cubic perovskite CaNbO3 (space group Pm-3m) was studied in PBE, where its density of states within about 0.2 eV of the Fermi energy equals 0.246 states/eV per atom, its G_VRH equals 67.46 GPa, its Young's modulus (Voigt–Reuss–Hill average) equals 179.9 GPa, its stiffness matrix element C11 equals 359.8 GPa, its stiffness matrix element C12 equals 89.41 GPa and its stiffness matrix element C44 equals 40.67 GPa.
GeNi2Pt2Si3 (space group Pm) (ε_biax = +1.6% in the (001) plane) was studied in MS2, where its density of states within about 0.2 eV of the Fermi energy equals 0.281 states/eV per atom.
Within r²SCAN, NiPt2Rh (space group P3m1) (using the CoPt2Ni cell parameters) is found to have a density of states within about 0.2 eV of the Fermi energy of 1.189 states/eV per atom, a Fermi velocity averaged over the Fermi surface of 3.515 10⁵ m/s, a degree of spin polarisation around EF of -34.51 % and a largest on-site spin moment of 1.010 μB.
NbO6SbSr2 (space group Pmm2) was studied in PBE, where its density of states within about 0.2 eV of the Fermi energy equals 0.296 states/eV per atom.
BaMo2As2 (space group I4/mmm) was studied in optB88-vdW, where its density of states within about 0.2 eV of the Fermi energy equals 0.660 states/eV per atom.
Within PBEsol, ClF2NTi2 (space group Pmmm) (-3% [010] uniaxial strain) is found to have a density of states within about 0.2 eV of the Fermi energy of 0.449 states/eV per atom and a uniaxial stress (tension positive) of -13.00 GPa.
Within r²SCAN, TaWCr2P4 (space group Amm2) (+6.75% shear strain between [100] and [010]) is found to have a density of states within about 0.2 eV of the Fermi energy of 0.392 states/eV per atom, an energy relative to the unstrained structure of 36.14 meV/atom and a shear stress σs of 12.38 GPa.
A two-dimensional (2D) nanosheet of SSeTi (using the ReSSe cell parameters) was studied in PBEsol, where its density of states within about 0.2 eV of the Fermi energy equals 0.770 states/eV per atom.
Within PBEsol, LaMg5Y4 (space group P4/mmm) (-1.5% [100] uniaxial strain) is found to have a density of states within about 0.2 eV of the Fermi energy of 1.216 states/eV per atom.
Within PBE, CNSc6Y2 (space group Fm-3m) is found to have a density of states within about 0.2 eV of the Fermi energy of 1.774 states/eV per atom, a G_VRH of 23.06 GPa, a Young's modulus (Voigt–Reuss–Hill average) of 62.73 GPa, a stiffness matrix element C11 of 97.79 GPa, a stiffness matrix element C12 of 63.29 GPa and a stiffness matrix element C44 of 28.01 GPa.
Within LDA, a two-dimensional (2D) nanosheet of ReSe10Sn2Ti2 is found to have a density of states within about 0.2 eV of the Fermi energy of 0.564 states/eV per atom and a largest on-site spin moment of 0.000 μB.
CoV2RuO6 (space group R3) (-1% biaxial strain in the (0001) plane) was studied in rSCAN (remark: doubtful), where its density of states within about 0.2 eV of the Fermi energy equals 0.418 states/eV per atom, its degree of spin polarisation around EF equals 99.91 % and its largest on-site spin moment equals 2.521 μB.
NiY2SnS6 (space group P-6m2) was studied in PW91, where its density of states within about 0.2 eV of the Fermi energy equals 0.318 states/eV per atom.
ThAu2 (space group P6/mmm) (at 6 GPa) was studied in r2SCAN+SOC, where its density of states within about 0.2 eV of the Fermi energy equals 0.522 states/eV per atom and its Fermi velocity averaged over the Fermi surface equals 5.175 10⁵ m/s.
LiRuY2 (space group Fm-3m) was studied in PBE+SOC, where its density of states within about 0.2 eV of the Fermi energy equals 0.634 states/eV per atom and its Fermi velocity averaged over the Fermi surface equals 4.484 10⁵ m/s.
AuPtSi2 (space group P2_1/m) was studied in PBEsol, where its density of states within about 0.2 eV of the Fermi energy equals 0.308 states/eV per atom.
Within PBEsol, HfSi4WZr2 (space group Pm) is found to have a density of states within about 0.2 eV of the Fermi energy of 0.489 states/eV per atom.
AsCd2Cl (space group R-3m) was studied in PW91, where its density of states within about 0.2 eV of the Fermi energy equals 0.210 states/eV per atom and its Fermi velocity averaged over the Fermi surface equals 5.604 10⁵ m/s.
Within PBEsol, GeNi2 (space group P6_3/mmc) is found to have a density of states within about 0.2 eV of the Fermi energy of 0.599 states/eV per atom.
Within PBEsol+SOC, PdSi4Ti3 (space group Pm) (ε_biax = +2% in the (001) plane) is found to have a density of states within about 0.2 eV of the Fermi energy of 0.675 states/eV per atom.
Pd4Pt (space group R-3m) was studied in PBEsol, where its density of states within about 0.2 eV of the Fermi energy equals 1.999 states/eV per atom.
Within PBEsol, AlN5W4 (space group I4/m) (external pressure of 3 GPa) (remark: doubtful) is found to have a density of states within about 0.2 eV of the Fermi energy of 0.215 states/eV per atom.
Within PBE, PdSn (space group Pnma) is found to have a density of states within about 0.2 eV of the Fermi energy of 0.234 states/eV per atom.
In experiments on unstrained Co (P63/mmc), the ordered moment is 1.72 μB (for Co, 0 K, neutron diffraction). α-Co (space group P6_3/mmc) (-1% [0001] uniaxial strain) was studied in LDA, where its density of states within about 0.2 eV of the Fermi energy equals 0.908 states/eV per atom, its Fermi velocity averaged over the Fermi surface equals 3.497 10⁵ m/s, its degree of spin polarisation around EF equals -42.61 % and its largest on-site spin moment equals 1.509 μB.